{"formula": "macedonite (lead(II) titanate)", "case": "substitutional cadmium on the titanium site (Cd_Ti)", "xc": "DD-RSH-CAM", "transition level above valence band (0/-2) [eV]": 0.57, "transition level below conduction band (0/-2) [eV]": 3.29}
{"formula": "ordered In0.25Al0.75As", "sg": "P-43m", "case": "substitutional zirconium on the aluminum site (Zr_Al), ordered alloy", "xc": "r2SCAN with HSE06 band edges + a polaron self-interaction correction", "remark": "less sure for a partly filled d or f shell; this method missed its lab check", "transition level above valence band (+1/0) [eV]": 1.37, "transition level below conduction band (+1/0) [eV]": 0.78}
{"formula": "ordered Hf0.5Zr0.5O2", "sg": "Pc", "case": "substitutional chromium on the hafnium site (Cr_Hf), net spin moment: 2 μB for charge 0, 3 μB for charge -1", "xc": "DD-r2SCAN", "transition level above valence band (0/-1) [eV]": 1.80, "transition level below conduction band (0/-1) [eV]": 4.53}
{"formula": "hexagonal boron nitride", "case": "substitutional aluminum on the boron site (Al_B), net spin moment: 1 μB for charge -1, 0 μB for charge -2", "xc": "DFT-r2SCAN", "remark": "one charge is never the lowest (negative U); this method missed its lab check", "transition level above valence band (-1/-2) [eV]": 4.61, "transition level below conduction band (-1/-2) [eV]": 0.17}
{"formula": "ordered Mg0.125Zn0.875Se", "sg": "F-43m", "case": "substitutional arsenic on the zinc site (As_Zn), ordered-alloy cell, site 4b, Se coordination number 4, mean interatomic distance to these Se atoms 2.47 Å", "xc": "DD-RSH-CAM", "transition level above valence band (+2/+1) [eV]": 0.57, "transition level below conduction band (+2/+1) [eV]": 2.63, "transition level above valence band (+1/0) [eV]": 2.12, "transition level below conduction band (+1/0) [eV]": 1.08, "transition level above valence band (0/-1) [eV]": 2.62, "transition level below conduction band (0/-1) [eV]": 0.59}
{"formula": "an extra Co atom in amorphous WO3", "case": "mean over cells' lowest sites", "xc": "DD-PBE0 on r2SCAN geometries", "remark": "not checked against measurements; a learned potential made the glass", "transition level above valence band (+3/+2) [eV]": 1.82}
{"formula": "ordered Ga0.875Al0.125As", "sg": "F-43m", "case": "substitutional gold on the gallium site (Au_Ga), ordered alloy, Wyckoff position 4a, coordinated by 4 As at an average distance of 2.46 Å", "xc": "G0W0@r2SCAN + r2SCAN relaxation energies", "remark": "spin-orbit coupling matters here, and is left out; less sure for a partly filled d or f shell; not converged with the cell's size; not checked against measurements", "transition level above valence band (-1/-2) [eV]": 0.99}
{"formula": "ζ-diniobium pentoxide", "case": "cobalt interstitial defect (Co_i)", "xc": "r2SCAN with HSE06 band edges", "remark": "a lower state may be missing; less sure for a partly filled d or f shell; an unsure finite-size correction; the host's gap is unsure", "transition level above valence band (+5/+4) [eV]": 0.62, "transition level below conduction band (+5/+4) [eV]": 3.44}
{"formula": "magnesium monoxide", "sg": "Fm-3m", "case": "boron–sodium complex (B_Mg–Na_Mg), lowest-energy configuration for each charge state", "xc": "DD-r2SCAN", "remark": "not checked against measurements", "transition level above valence band (0/-1) [eV]": 7.42, "pressure coefficient of the transition level's height above the valence band (0/-1) [meV/GPa]": 3, "pressure coefficient of the transition level's depth below the conduction band (0/-1) [meV/GPa]": 61}
{"formula": "monoclinic ZrO2", "sg": "P21/c", "case": "vanadium (V, which isn't a vacancy) on Zr's site, net spin 1 μB at charge 0 and 2 μB at charge -1", "xc": "DFT-HSE06", "transition level above valence band (0/-1) [eV]": 2.49, "transition level below conduction band (0/-1) [eV]": 2.80}
{"formula": "CuAu-ordered GaAlAs2", "sg": "P-4m2", "case": "Ce on Al's site, an ordered alloy", "xc": "r2SCAN with HSE06 band edges", "remark": "less sure for a partly filled d or f shell; not checked against measurements", "transition level above valence band (+1/0) [eV]": 0.28, "transition level below conduction band (+1/0) [eV]": 1.57}
{"formula": "β-gallium sesquioxide", "case": "carbon–vacancy complex (C_O–V_O), O sites with 4 Ga ligands, mean bond length 2.01 Å, and 3 Ga ligands, mean bond length 1.87 Å, net spin moment 1 μB when the charge is +3 and 0 μB when it is +2", "xc": "DFT-r2SCAN", "remark": "one charge is never the lowest (negative U); the pair isn't bound at some charges; this method missed its lab check", "transition level above valence band (+3/+2) [eV]": 0.37, "transition level below conduction band (+3/+2) [eV]": 2.65}
{"formula": "tetragonal magnesium difluoride", "case": "platinum interstitial defect (Pt_i)", "xc": "DFT-HSE06", "remark": "a lower state may be missing; spin-orbit coupling matters here, and is left out; less sure for a partly filled d or f shell; the host's gap may be too narrow; this method missed its lab check", "transition level above valence band (+3/+2) [eV]": 1.95, "transition level below conduction band (+3/+2) [eV]": 7.52, "transition level above valence band (+2/+1) [eV]": 4.09, "transition level below conduction band (+2/+1) [eV]": 5.38, "transition level above valence band (+1/0) [eV]": 5.20, "transition level below conduction band (+1/0) [eV]": 4.27}
{"formula": "alpha-aluminum(III) oxide", "case": "substitutional molybdenum on the aluminum site (Mo_Al), net spin moment: 3 μB for charge 0, 2 μB for charge -1", "xc": "DD-r2SCAN", "transition level above valence band (0/-1) [eV]": 7.86, "transition level below conduction band (0/-1) [eV]": 2.29}
{"formula": "ferroelectric lithium metaniobate", "case": "substitutional rhodium on the niobium site (Rh_Nb)", "xc": "DFT-HSE06", "remark": "less sure for a partly filled d or f shell; a lower state may be missing; the host's gap is unsure", "transition level above valence band (-2/-3) [eV]": 4.46, "transition level below conduction band (-2/-3) [eV]": 0.67}
{"formula": "excess Au atom in non-crystalline La2O3", "case": "averaged over the lowest-energy site in each cell", "xc": "HSE06 on r2SCAN geometries", "remark": "not checked against measurements; a learned potential made the glass", "transition level above valence band (+1/-1) [eV]": 2.76}